Computed values

amorphous InGaZnO4, H atom (neighbours Zn at 1.68 Å (which has 3 O), In at 1.98 Å (6 O); nearest O at 2.41 and 2.74 Å) at an O vacancy holding one H (charge 0; as H on metal; the missing O was bonded to 2 In, 1 Ga and 1 Zn; nearest metals In at 1.9 Å, In at 2.1 Å, Zn at 2.2 Å, Ga at 3.3 Å and Ga at 3.4 Å) by HSE06 on r2SCAN geometries (remark: not checked against measurements; a learned potential made the glass; it may ionize in a larger cell; this form is never the stable one in HSE06) => isotropic hyperfine constant A_iso of ¹H 10.7 MHz, principal ¹H hyperfine coupling constant of least magnitude 10.1 MHz, ¹H A-tensor principal value (middle by absolute value) 10.2 MHz, principal value of A(¹H) with the largest magnitude 11.9 MHz